Calculated properties

* bare Al(110), recoil ejection of Al from the surface, kick along the outward normal to the Al atom, which has 11 Al-Al bonds to the surface and lies 1.28 Å below the highest atom, 0.90 nm² cell at 0 K, one trajectory after a recoil of 5.462 eV: r2SCAN molecular dynamics maximum attractive force on the departing Al atom 1.28 eV/Å, aluminum height increase Δh at peak force 0.62 Å, θ_exit (from the surface normal, as the Al comes clear) 0 °, lateral kinetic energy of the Al atom as it clears the surface 0.00 eV, slab kinetic energy as the Al atom clears the surface 0.45 eV, max atomic displacement (slab atoms, at the time of Al escape) 0.31 Å